DFT results

A surface O atom (bonded to 2 Hf, and to Al of the adsorbate; level with the adsorbate-free surface's top heavy atom) beside intact adsorbed AlMe3 on bare monoclinic HfO2(001) (coverage 0.95 per nm²) was studied in r2SCAN+rVV10 (remark: the surface is metastable, as it has a lower form; at best metastable, as a reacted form is lower), where its shortest bond length O-Hf equals 2.05 Å, its longest bond length O-Hf equals 2.18 Å and its bond length O-Al (to the adsorbate) equals 1.80 Å.